Task: estimate the r2SCAN+D4 result for FeOCl-type TiNI.
Answer: theoretical VBM–CBM gap 0.08 eV

Task: estimate the VASP (PBEsol, Makov-Payne) result for 2Sn–VO complex in polar HfO2 (threefold-coordinated vacancy site, Δμ(O) = −4 eV).
Answer: trap depth of the first electron 2.64 eV, optical trap depth of the first electron 3.83 eV and E_bind 0.423 eV